crystal, case, theory, remark, shortest N–H bond length [Å], max. N-H bond distance [Å], N–C bond length [Å], N(adsorbate)-Si(surface) bond distance [Å], vertical distance above the highest heavy atom of the adsorbate-free surface [Å]
bare (0001)-oriented β-Si3N4 surface, "N atom (bonded to 2 H and C, and to Si of the surface) of intact adsorbed aniline, surface concentration Γ = 0.67 nm⁻²", r2SCAN+rVV10, "the surface is metastable, as it has a lower form", 1.02, 1.03, 1.46, 1.88, 1.3